Simulation summary

CoP in Pnma by PBEsol -> average DOS within approximately ±0.2 eV of the Fermi level 0.511 states/eV per atom
TiCo in Pm$\bar{3}$m, at 6 GPa by r²SCAN -> average DOS within approximately ±0.2 eV of the Fermi level 1.382 states/eV per atom
Nb$_{2}$TaB$_{2}$ in P4/mbm, +4.5% biaxial strain in the (001) plane, other dimensions held by revTPSS -> average DOS within approximately ±0.2 eV of the Fermi level 0.335 states/eV per atom
TiHfC$_{2}$ in Pmmn by PBEsol -> average DOS within approximately ±0.2 eV of the Fermi level 0.148 states/eV per atom
Ni$_{4}$W in I4/m by PBEsol -> average DOS within approximately ±0.2 eV of the Fermi level 0.906 states/eV per atom
NbTaAsP in Imm2, -2.4% biaxial strain in the (010) plane by SCAN -> average DOS within approximately ±0.2 eV of the Fermi level 0.147 states/eV per atom, E(ε) − E(0) 17.46 meV atom⁻¹, direction-averaged in-plane stress σ$_{ip}$ (positive for tension) -7.254 GPa
MnPd in P$\bar{3}$m1 by PBEsol (remark: doubtful) -> average DOS within approximately ±0.2 eV of the Fermi level 1.167 states/eV per atom, avg. Fermi velocity v$_{F}$ 3.130 10⁵ m/s
SnGaFe$_{6}$ in P$\bar{6}$m2, no spin by PBEsol -> average DOS within approximately ±0.2 eV of the Fermi level 2.558 states/eV per atom, ΔE relative to the FM-initialized calculation 337.4 meV per Fe atom
TiSiCSn in R3m by rev-vdW-DF2 -> average DOS within approximately ±0.2 eV of the Fermi level 0.702 states/eV per atom, avg. Fermi velocity v$_{F}$ 2.333 10⁵ m/s, spin polarisation in the vicinity of the Fermi level 7.56 %, largest on-site spin moment 0.071 Bohr magnetons
InB2Sb3 in P3m1, at 1.5 GPa by r²SCAN (remark: doubtful) -> average DOS within approximately ±0.2 eV of the Fermi level 0.318 states/eV per atom
Ge$_{5}$C$_{3}$ in Cm, -1.5% biaxial strain in the (001) plane by LDA -> average DOS within approximately ±0.2 eV of the Fermi level 0.136 states/eV per atom
praseodymium oxyselenide in P$\bar{3}$m1 by LDA -> average DOS within approximately ±0.2 eV of the Fermi level 3.752 states/eV per atom, spin polarisation in the vicinity of the Fermi level 100 %, largest on-site spin moment 1.924 Bohr magnetons
Ti$_{2}$SiGe in Pmmm by LDA -> average DOS within approximately ±0.2 eV of the Fermi level 0.578 states/eV per atom
gamma titanium aluminide, -1% uniaxial strain along [100] by revTPSS -> average DOS within approximately ±0.2 eV of the Fermi level 0.858 states/eV per atom, avg. Fermi velocity v$_{F}$ 3.839 10⁵ m/s, E(ε) − E(0) 1.158 meV atom⁻¹, uniaxial stress σ (positive in tension) -1.864 GPa
Nb$_{2}$Ta in Fmmm, -1.6% biaxial strain in the (001) plane by LDA -> average DOS within approximately ±0.2 eV of the Fermi level 1.467 states/eV per atom, avg. Fermi velocity v$_{F}$ 4.634 10⁵ m/s
SnTiS$_{3}$Se, 2D sheet, +2% biaxial strain in its plane by PBEsol+SOC -> average DOS within approximately ±0.2 eV of the Fermi level 0.196 states/eV per atom